α-Si3N4 (P31c), Na on Si's site, on the 6c site with 4 N neighbours at a mean 1.74 Å / DD-RSH-CAM (remark: this charge state isn't settled) / r_min(Na–N), charge state q = +1 2.29 Å / displacement of Na from the lattice site in charge state +1 2.20 Å